formula & case & functional & highest spin magnetic moment among all atomic sites [Bohr magnetons] \\
\hline
NiSnO₂Cl₂ & sheet & HSEsol & 1.660 \\